Calculated properties

Within HSE06, the B_N defect (site 7 of 7) in HfZr2Ti4N7 in R3m (14.3% B doping) is found to have a density of states within about 0.4 eV of the Fermi level of 0.284 states/eV per atom.